First-principles data

r2SCAN ΔSCF on r2SCAN+rVV10 geometries gives a surface Ga atom (bonded to 3 N, and to F of the adsorbate; 0.2 Å below the adsorbate-free surface's top heavy atom) beside reacted hexafluoroacetylacetone (enol) (split into C5HF6O2 (on Ga and N) and H (on N)) on clean GaN(10-10) (θ = 1.01 nm⁻²) (remark: its lab check passed, but had no case like this; its calibration, in a metal, may not carry over; other products may be lower) a core-level Ga 2p3/2 binding energy (from the vacuum level of the adsorbate-free surface, calibrated to one measured line) of 1122.96 eV.